Calculated properties

amorphous SiO2 surface at a coverage of 4.1 OH per nm², I atom (bonded to Ti; one of 2 alike) of intact adsorbed TiI4, coverage 0.69 per nm² by PBEsol ΔSCF on r2SCAN+rVV10 geometries (remark: its lab check passed, but had no case like this; one small patch, and a learned potential made the glass; the surface is metastable, as it has a lower form) -> I 3d5/2 core-electron binding energy (CEBE) from the adsorbate-free substrate's vacuum level on a scale anchored to one measured line 624.15 eV